{"compound": "phosphoryl dibromide fluoride (POBr2F)", "space_group": "P2_1/c", "method": "HSE06+D3", "calculated bandgap [eV]": 5.54}
{"compound": "CeCr2Si2C (101) surface", "space_group": "P4/mmm", "method": "DFT-r2SCAN", "surface energy per unit area [J/m2]": 1.74}
{"compound": "Fe2Al3Si", "space_group": "Fd-3m", "method": "DFT-r2SCAN", "magnetic moment per atom [Bohr magnetons per atom]": 0.00}
{"compound": "Sc8As4Se3 (001) surface", "space_group": "C2/m", "method": "DFT-r2SCAN", "surface energy per unit area [J/m2]": 0.65}
{"compound": "ScTiAs", "space_group": "P4/nmm", "method": "r2SCAN+DMFT at 600 K with a fixed double counting", "magnetic-ion share of the DMFT DOS at the gap edge where that share is smaller (0 if gapless or if a wide band sets the gap) [%]": 0.00}
{"compound": "EuPdHg2 (010) surface", "space_group": "Cmcm", "method": "r2SCAN+rVV10", "surface energy per unit area [J/m2]": 0.95}
{"compound": "rutile (titanium dioxide)", "method": "DFT-r2SCAN", "rigidity modulus [GPa]": 120, "E [GPa]": 307, "expt.": "shear modulus 111 GPa (rutile), Young's modulus 293 GPa (rutile)"}
{"compound": "CaZn3Pt4O12", "space_group": "Im-3", "method": "DFT-r2SCAN", "strain at ultimate tensile strength (UTS) [%]": 12, "ideal strength in ⟨100⟩ tension [GPa]": 16.6}
{"compound": "AgAl4", "space_group": "R-3m", "method": "DFT-r2SCAN", "magnetic moment per atom [Bohr magnetons per atom]": 0.00}
{"compound": "ThSi", "space_group": "Pnma", "method": "DFT-r2SCAN", "bulk modulus K [GPa]": 98}
{"compound": "half-Heusler ZrPdPb (110) surface", "method": "DFT-r2SCAN", "surface energy per unit area [J/m2]": 1.60}
{"compound": "orthorhombic Ni3Sb (110) surface", "system": "spin polarization neglected", "method": "DFT-PBEsol", "surface energy per unit area [J/m2]": 1.21}
{"compound": "Cu6ZrWS8", "space_group": "F-43m", "method": "r2SCAN+rVV10", "volumetric mass density [g/cc]": 4.69, "ΔE vs. competing phases [meV atom⁻¹]": 60, "energy of cohesion [eV/atom]": 4.59}
{"compound": "Fe3Ru", "space_group": "P-6m2", "system": "no spin", "method": "DFT-r2SCAN", "volumetric mass density [g/cc]": 10.19, "energy of cohesion [eV/atom]": 4.48, "total density of states (TDOS) at EF [per eV per atom]": 1.118}
{"compound": "KInTe2", "space_group": "I4/mcm", "method": "DFT-HSE06", "calculated bandgap [eV]": 1.72}
{"compound": "SrCaAl2Si2N6", "space_group": "P1", "method": "AFQMC on cohesion (with the RPA's size correction)", "atomisation energy per atom calculated with AFQMC [eV/atom]": 5.58, "correlation fraction of the cohesive energy (E_coh^corr/E_coh) [%]": 37.3}
{"compound": "NiVF6", "space_group": "R-3", "method": "r2SCAN+U", "cell volume per atom [Å³/atom]": 12.0}
{"compound": "CaY2BeO5", "space_group": "Pnma", "method": "DFT-r2SCAN", "calculated bandgap [eV]": 3.77}
{"compound": "Sn3Se4", "space_group": "R-3m", "method": "r2SCAN+rVV10", "formation energy from the elements [eV/atom]": -0.42}
{"compound": "antifluorite Li2S", "space_group": "Fm-3m", "method": "DFT-r2SCAN", "rigidity modulus [GPa]": 35, "E [GPa]": 83}
{"compound": "CrB-type VB", "space_group": "Cmcm", "method": "DFT-r2SCAN", "rigidity modulus [GPa]": 247, "E [GPa]": 577}
{"compound": "NiSnSb", "space_group": "Pmn2_1", "method": "DFT-r2SCAN", "magnetic moment per atom [Bohr magnetons per atom]": 0.00}
{"compound": "Ag3PSe4 (110) surface", "space_group": "Pmn2_1", "method": "DFT-r2SCAN", "surface energy per unit area [J/m2]": 0.21}
{"compound": "FeSi-type ruthenium monosilicide (100) surface", "space_group": "P2_13", "method": "DFT-r2SCAN", "surface energy per unit area [J/m2]": 2.27}
{"compound": "BaAg3F6", "space_group": "Cmmm", "method": "DFT-r2SCAN", "calculated bandgap [eV]": 0.09}
{"compound": "MgNi3H6 (02-21) surface", "space_group": "R-3m", "system": "spin polarization neglected", "method": "DFT-r2SCAN", "surface energy per unit area [J/m2]": 0.25}
{"compound": "Al5Sb3Te3", "space_group": "Pmm2", "method": "r2SCAN+rVV10", "bulk modulus K [GPa]": 41}
{"compound": "TlDyS2", "space_group": "R-3m", "method": "G0W0 with the Wannier-Mott model (from r2SCAN)", "remark": "estimated for the indirect exciton, with the direct one at 3.65 eV, and with the binding by the Wannier-Mott model; 4f levels left out", "calculated optical bandgap at the G0W0/BSE level [eV]": 2.48}
{"compound": "Lu6Ni2Sn (110) surface", "space_group": "Immm", "system": "spin polarization neglected", "method": "DFT-PBEsol", "surface energy per unit area [J/m2]": 1.25}
{"compound": "KGaH4", "space_group": "Pnma", "method": "DFT-r2SCAN", "rigidity modulus [GPa]": 7, "E [GPa]": 19}
{"compound": "TlSrF5", "space_group": "C2/c", "method": "G₀W₀@r2SCAN (with r2SCAN's spin-orbit coupling added)", "calculated min. direct gap (G0W0, incl. SOC) [eV]": 6.16, "calculated minimum direct gap minus fundamental gap from G0W0 with spin-orbit coupling [eV]": 0.05}
{"compound": "MgHgTe2", "space_group": "R3m", "method": "the RPA on the volume (on r2SCAN's orbitals)", "equilibrium volume V0 within the random phase approximation (RPA) [Å³/atom]": 34.00}